First-principles data

We ran HSE06 on a sheet of WS2 and found that its electron affinity (EA) is 3.6 eV.

We ran PBEsol on the (010) face of orthorhombic zinc germanium dinitride (t_film = 16.2 Å) and found that its electron affinity (EA) is 4.5 eV.

When the (10-10) face of hexagonal ordered Sn0.5Ge0.5 [P63mc] (H-terminated 3.7 Å slab) is calculated with LDA, the electron affinity (EA) is 3.7 eV.

We ran PBE on the (010) face of monoclinic BaCClNS [P21/m] (t_film = 7.0 Å) and found that its electron affinity (EA) is 1.7 eV.

When the (010) face of orthorhombic silicon(IV) oxide [Pna21] (t_film = 14.1 Å) is calculated with r2SCAN, the electron affinity (EA) is 3.9 eV. In the lab, SiO2 (phase not stated) shows an electron affinity of 0.9 eV.

When a two-dimensional structure of 1T-hafnium(IV) sulfide [P-3m1] (4 ML) is calculated with rev-vdW-DF2, the electron affinity (EA) is 5.4 eV.

We ran r2SCAN+D3(BJ) on the (010) surface of Cd4SeTe3 [Cm] (6.9 Å film) and found that its electron affinity (EA) is 3.7 eV.

When the (110) face of cubic cesium silicofluoride [Fm-3m] (t_film = 12.5 Å) is calculated with r2SCAN+rVV10, the electron affinity (EA) is 0.8 eV.